First-principles data

| Formula | Space group | Case | Functional | Remark | Result |
|---|---|---|---|---|---|
| Cl on O's site in amorphous Ga-Zn oxide (Ga:Zn = 1:5) | - | at an O site originally bonded to Ga at 1.82 Å, Zn at 1.94 Å, Zn at 2.07 Å, Zn at 2.11 Å | HISS | a learned potential made the glass; not checked against measurements; one site in one model | reaction energy Er for occupying the vacant O site from ½Cl2 (charge state going from 0 to +1, electron chemical potential at the CBM, negative if downhill) -0.96 eV; reaction energy Er for occupying the vacant O site from ½Cl2 (charge state going from +2 to +1, electron chemical potential at the CBM, negative if downhill) -2.45 eV |
| gas-phase dissociation i-C3F7 → C3F6 + F | - | parent molecule: heptafluoroisopropyl radical | r2SCAN-D4//ωB97X-D3(BJ) | not checked against measurements | bond dissociation energy at 0 K 3.04 eV |
| amorphous 4:1:1 indium-gallium-zinc oxide | - | O atom (bonded to 2 In and 1 Ga; 2.70 Å from the defect) at interstitial H (charge +1; as a hydroxyl; nearest metals Ga at 2.4 Å, In at 2.7 Å, In at 2.7 Å, Ga at 2.9 Å and Ga at 3.1 Å) | HSE06 on r2SCAN geometries | such values missed their lab check; a learned potential made the glass | ¹⁷O NMR quadrupolar coupling parameter C_Q 5.10 MHz |
| amorphous Al2O3 with an OH coverage of 7.2 nm⁻² | - | etch step *Al + *OH + HCl(g) + H2O(g) → *Al-Cl + H2O(g) + H2O(g) (HCl turning OH into H2O, with H2O as the proton's relay), surface unit cell of 1.11 nm² | r2SCAN+rVV10 | one patch of a glass that a learned potential made; the surface is metastable, as it has a lower form | zero-point correction to the joint adsorption energy of both molecules before they react 0.17 eV |
| bare amorphous InGaZnO4 | - | surface Zn atom (bonded to 3 O; 1.2 Å below the adsorbate-free surface's top heavy atom) beside intact adsorbed SiMe3(NHSiMe3), coverage 0.86 per nm² | r2SCAN on r2SCAN+rVV10 geometries | one small patch, and a learned potential made the glass; a bond of the surface opens | Zn Bader charge (ground state) 1.26 e; Bader charge on core-ionised Zn, counting the hole's positive charge 1.84 e |
| dissociation of adsorbed BH3 into adsorbed BH2 and H on Cl-precovered Mo(110) (5.3 Cl atoms per nm²) | - | 1.12 nm² surface supercell | harmonic transition-state theory on RPBE//rev-vdW-DF2 | the layer rearranges into a higher form than its reference, and a lower one may exist | log10(k_rev/s⁻¹) at 300 °C, per site at unit coverages 9.0 |
| α-quartz SiO2 | - | H_i–C_Si complex, charge -1, C1 symmetry, local vibrational mode: the highest of 6, mainly a stretch of C-H | r²SCAN | the neighbours' giving way would lower it by roughly 2% | anharmonic fundamental wavenumber without mode coupling 2844 cm⁻¹; anharmonic wavenumber of the first overtone 5521 cm⁻¹; anharmonic fundamental frequency with H replaced by D 2147 cm⁻¹; anharmonic isotopic frequency ratio ν_H/νD 1.325; anharmonic frequency shift relative to the harmonic value -5.4 % |
| gas-phase dissociation GaCl(NMe3) → GaCl + NMe3 | - | - | ωB97M-V//ωB97X-D3(BJ) | not checked against measurements | bond dissociation energy at 0 K 0.56 eV |
| CH3F adsorbed on Si-terminated MnP-type RhSi(011) (axes b < a < c) | - | - | optB88-vdW//rev-vdW-DF2 | the same calculation in rev-vdW-DF2 missed its lab check | binding energy to the surface (negative if bound) -0.34 eV; E_f [CH4(g)/HF(g)/H2(g) reference] 0.73 eV |
| Au | Fm-3m | Zr migration by the vacancy mechanism, path: the lowest for long-range travel, on Au's site, paired with a vacancy of Au | GGA-PBEsol | this method missed its lab check | pressure derivative of the migration barrier, dE_m/dP 2.1 Å3; strain derivative of the migration barrier for biaxial strain in the (111) plane (tensile positive), minimum over orientations -25 meV/%; rate of change of the diffusion barrier with equibiaxial tensile strain in the (111) plane, highest value over orientations -4 meV/%; minimum strain derivative of the migration barrier over orientations, uniaxial stress along [100] (tensile strain positive) -64 meV/%; maximum strain derivative of the migration barrier over orientations, uniaxial stress along [100] (tensile strain positive) 30 meV/% |
| OSG network (SiCOH) of composition Si22C22O33H66 with as many CH3 groups as silicon atoms | - | one NH3 molecule, lowest-energy solute site in one amorphous cell, centred 1.94 Å from the nearest atom of the solute-free host, minimum solute–host separation r(H–H) = 2.29 Å | rev-vdW-DF2 on r2SCAN+rVV10 geometries | not checked against measurements; the glass is a bond-switching model | dissolution energy (referenced to the free gas, negative if favorable) -0.36 eV |
| loss of Br⁺ from gas-phase NiClBr⁺ leaving neutral NiCl | - | - | ωB97M-V//ωB97X-D3(BJ) | not checked against measurements; a ground state's spin is unsure; an electronic state is unsure | ΔE_diss(0 K) 4.05 eV |
| reaction Al(CH3CH(CH2)CH3)I2* → Al(CH3CH(CH2)CH3)I* + I* on Al-terminated θ-CuAl2(001) | - | - | optB88-vdW//rev-vdW-DF2 | the same calculation in rev-vdW-DF2 missed its lab check | forward activation barrier from the adsorbed reactant 0.20 eV; transition-state energy relative to the gas-phase reactant -2.04 eV |
| bare, unpassivated (110) RuAl | - | surface Ru atom (bonded to 6 Al and 4 Ru, and to P of the adsorbate; 0.1 Å above the adsorbate-free surface's top heavy atom) beside intact adsorbed PH3, at a coverage of 1.00/nm² | r2SCAN on r2SCAN+rVV10 geometries | at best metastable, as a reacted form is lower | Ru Bader charge (ground state) -1.74 e; Bader charge on core-ionised Ru, counting the hole's positive charge -1.63 e |
| NiSi2 | Fm-3m, #225 | V_Ni | RPBE | not checked against measurements | diagonal component of the isotropic elastic dipole tensor, P11 = P22 = P33 (positive for lattice expansion) -5.6 eV |
| N2 adsorbed on Hf/N-terminated HfN(100) | - | - | RPBE//rev-vdW-DF2 | the same calculation in rev-vdW-DF2 missed its lab check; the program warned about an electronic state | binding energy to the surface (negative if bound) -0.34 eV; formation energy w.r.t. NH3(g) + H2(g) 1.27 eV |
| B-substituted wurtzite AlN (16.7% cation-site substitution) | - | (0001) thin film under -3% biaxial strain, one quasirandom Al40B8N48 supercell, monodomain state | r²SCAN | not checked against measurements; linear only in small strains; functionals disagree widely | e33 -0.23 C/m² |
| electron-impact ion-pair formation from gas-phase AlI3 giving AlI2⁺ and I⁻ | - | - | PBE0-D3(BJ)//ωB97X-D3(BJ) | not checked against measurements | thermochemical onset at 0 K 7.59 eV |
| amorphous In2O3 | - | O atom (bonded to 3 In; 3.01 Å from the defect) at an O vacancy (charge +2; the missing O was bonded to 3 In; nearest metals In at 2.5 Å, In at 2.7 Å, In at 2.8 Å, In at 2.9 Å and In at 3.6 Å) | r²SCAN | not checked against measurements; a learned potential made the glass; without the cell's charged background, about 0.2 eV higher per unit of positive charge; with the core hole its sign may differ | O 1s binding energy shift in the initial-state approximation, relative to the O mean in the pristine film 0.32 eV; initial-state O 1s core-level binding energy shift relative to the same atom in the defect-free structure 0.26 eV |
| Si(NH2)⁺ + F + 2e⁻ channel in electron ionization of gaseous SiF(NH2) | - | - | r2SCAN-D4//ωB97X-D3(BJ) | not checked against measurements | thermochemical onset at 0 K 13.24 eV |
| isolated TiO2(101) slab of 4 cation layers cleaved from bulk anatase (I41/amd) | - | relaxed in-plane lattice parameters, as-cut surface areas, clean surfaces | r2SCAN+rVV10 | not checked against measurements | lower principal in-plane strain from the bulk's lattice (positive if tensile) -1.16 %; higher principal in-plane strain from the bulk's lattice (positive if tensile) 0.29 %; energy gained by relaxing the in-plane lattice 3.8 meV per cation |
| zircon-type HfSiO4 | - | Mg_Hf | r²SCAN | - | unpaired electron number in the q = 0 state 0.0; unpaired electron number in the q = -1 state 1; unpaired electron number in the q = -2 state 0.0 |
| gas-phase reaction B(OMe)3 + H2O → B(OH)(OMe)2 + MeOH | - | - | CCSD(T)//PBE0-D3(BJ) | not checked against measurements; the barrier from the reactants' complex may be much higher | enthalpy of activation at 298 K (one step, relative to separated reactants) 96.6 kJ mol⁻¹ |
| reaction Ir(EtCp)(cod)* → Ir(cyclo[C(CHCH3)CHCHCHCH])(cod)* + H* on Ir(111) precovered with 0.6 (EtCp) per nm² | - | 1.61 nm² cell, cod: 1,5-cyclooctadiene | r2SCAN+rVV10//rev-vdW-DF2 | the same calculation in rev-vdW-DF2 missed its lab check on clean surfaces' barriers; any barrier to entering the layer is left out | transition-state energy relative to the gas-phase reactant -0.89 eV |